First-principles data

We ran PET-OMat-S (machine-learned potential) on cubic FeTi2S4 in No. 216 (biaxially strained by -1.5% in the (111) plane) and found that its strain energy per atom is 2.865 meV atom⁻¹ and its average in-plane stress (tensile positive) is -1.857 GPa. When orthorhombic MgZn4O5 in No. 71 (biaxially strained by -1% in the (001) plane) is calculated with rigid-ion Morse (force field), the strain energy per atom is 2.206 meV atom⁻¹ and the average in-plane stress (tensile positive) is -3.913 GPa. We ran PET-OMat-S+D3(BJ) (machine-learned potential) on tetragonal BeZnTe2 in No. 115 (+1.5% (001) biaxial strain, out-of-plane dimension fixed) and found that its strain energy per atom is 4.144 meV atom⁻¹ and its average in-plane stress (tensile positive) is 1.705 GPa. When trigonal InGa3Sb2As2 in No. 156 (uniaxial [1-100] strain of +1.2%) is calculated with SG4, the strain energy per atom is 0.886 meV atom⁻¹ and the axial stress under uniaxial loading (tensile positive) is 0.949 GPa. When tetragonal Mo8Cr in No. 139 (biaxially strained by -2% in the (001) plane) is calculated with r²SCAN (remark: doubtful), the strain energy per atom is 22.68 meV atom⁻¹. We ran SevenNet-l3i5 (machine-learned potential) on monoclinic Sr2YScAg4Zn4 in No. 12 ([001]–[010] shear strain: +2.25%) and found that its strain energy per atom is 0.727 meV atom⁻¹ and its shear stress is 0.442 GPa. We ran PET-OMAD-S (machine-learned potential) on monoclinic Rh2Pt5 in No. 12 (uniaxial [100] strain of +1%) and found that its strain energy per atom is 0.967 meV atom⁻¹ and its axial stress under uniaxial loading (tensile positive) is 2.108 GPa. We ran PET-OMat-S (machine-learned potential) on orthorhombic Zr3Ga3Al2 in No. 47 (biaxially strained by -0.75% in the (100) plane) and found that its strain energy per atom is 1.171 meV atom⁻¹ and its average in-plane stress (tensile positive) is -1.388 GPa. We ran MACE-MPA-0 (machine-learned potential) on hcp Ni (-3% (10-10) biaxial strain, out-of-plane dimension fixed) and found that its strain energy per atom is 31.50 meV atom⁻¹ and its average in-plane stress (tensile positive) is -16.78 GPa. When Zn4SiGe3O12 in Cm (+1% biaxial strain in the (010) plane) is calculated with PET-OMAD-S (machine-learned potential), the strain energy per atom is 0.711 meV atom⁻¹ and the average in-plane stress (tensile positive) is 0.834 GPa. When titanite-type CaGe2O5 in C2/c (-1.2% biaxial strain in the (100) plane) is calculated with PET-OMat-S+D3(BJ) (machine-learned potential), the strain energy per atom is 3.282 meV atom⁻¹ and the average in-plane stress (tensile positive) is -3.852 GPa. When monoclinic Sn2Ge2SeTe3 in No. 6 (uniaxial [010] strain of +1.6%) is calculated with r2SCAN+rVV10, the strain energy per atom is 0.964 meV atom⁻¹ and the axial stress under uniaxial loading (tensile positive) is 0.679 GPa. When MgY2Ni9 in R3m (+1.5% biaxial strain in the (10-10) plane) is calculated with SevenNet-0 (machine-learned potential), the strain energy per atom is 3.908 meV atom⁻¹ and the average in-plane stress (tensile positive) is 2.943 GPa. When tetragonal Zr4Pd4In2BiSb in No. 82 (+1.5% (001) biaxial strain, out-of-plane dimension fixed) is calculated with r²SCAN, the strain energy per atom is 8.083 meV atom⁻¹ and the average in-plane stress (tensile positive) is 3.842 GPa. We ran rev-vdW-DF2 on orthorhombic PF3 in No. 40 (biaxially strained by -0.75% in the (100) plane) and found that its strain energy per atom is 0.581 meV atom⁻¹ and its average in-plane stress (tensile positive) is -0.147 GPa. We ran PET-OMat-S+D3(BJ) (machine-learned potential) on Ta4Os2NiPdSn4 in I-4 (+3% biaxial strain in the (001) plane, other dimensions held) and found that its strain energy per atom is 38.59 meV atom⁻¹ and its average in-plane stress (tensile positive) is 9.681 GPa. We ran r²SCAN on tetragonal Na5CuO2Te in No. 123 ([100]–[001] shear strain: +2.4%) and found that its strain energy per atom is 0.374 meV atom⁻¹ and its shear stress is 0.262 GPa. We ran PET-OMAD-S+D3(BJ) (machine-learned potential) on orthorhombic RbAuSe in No. 63 (biaxially strained by -1% in the (001) plane) and found that its strain energy per atom is 0.876 meV atom⁻¹ and its average in-plane stress (tensile positive) is -0.493 GPa. We ran rev-vdW-DF2 on 3R graphite (C) (uniaxial [1-100] strain of -1.2%) (remark: doubtful: the cells may differ in a second way, such as a distortion that only some of them made, so their differences needn't come from the stated change) and found that its strain energy per atom is 4.113 meV atom⁻¹ and its axial stress under uniaxial loading (tensile positive) is -12.13 GPa. We ran LDA on orthorhombic Fe2Pd3Ni3 in No. 47 (biaxially strained by -2% in the (001) plane) and found that its strain energy per atom is 9.024 meV atom⁻¹ and its average in-plane stress (tensile positive) is -6.207 GPa. We ran MACE-MPA-0 (machine-learned potential) on monoclinic Co3NiAl2 in No. 8 (biaxially strained by -0.8% in the (100) plane) and found that its strain energy per atom is 0.261 meV atom⁻¹ and its average in-plane stress (tensile positive) is -0.484 GPa. We ran SOGGA11 on monoclinic Pb8S5SeTe2 in No. 10 (uniaxial [001] strain of +4.5%) and found that its strain energy per atom is 6.913 meV atom⁻¹ and its axial stress under uniaxial loading (tensile positive) is 1.957 GPa. When Ag5Au2 in I4/mmm (-1% biaxial strain in the (100) plane) is calculated with SevenNet-l3i5 (machine-learned potential), the strain energy per atom is 1.219 meV atom⁻¹ and the average in-plane stress (tensile positive) is -1.072 GPa. We ran PET-MAD-S 1.6 (machine-learned potential) on monoclinic Sc2TaC2 in No. 15 (-3% (001) biaxial strain, out-of-plane dimension fixed) and found that its strain energy per atom is 26.09 meV atom⁻¹ and its average in-plane stress (tensile positive) is -10.09 GPa.